DFT results

| crystal | system | method | remark | result |
|---|---|---|---|---|
| S substituting for Al at the metastable form of the coincidence interface of NiAl(110) with N-terminated wurtzite AlN(000-1) | A = 0.93 nm² per solute, coincidence lattice of 8:11 surface meshes, azimuthal rotation 12.4°, AlN strained by 3.7% and -2.7% | r2SCAN | this method missed its lab check; an idealized interface, with no sites tried inside the AlN; the clean interface may be only metastable; the conductor would break within itself first; the fracture surfaces are metastable | free-surface minus interface segregation energy per solute atom (Rice-Wang, negative = embrittling), with the solute on the NiAl fracture surface -1.49 eV; solute-induced change in the work of separation per unit area, with the solute left on the NiAl fracture surface -0.26 J m⁻² |
| dissociative ionization of gaseous Zn(NH2)2 to Zn(NH2)⁺ + NH2 + 2e⁻ by electron impact | - | PBE0-D3(BJ)//ωB97X-D3(BJ) | not checked against measurements | 0 K thermochemical limit for the reaction 11.51 eV |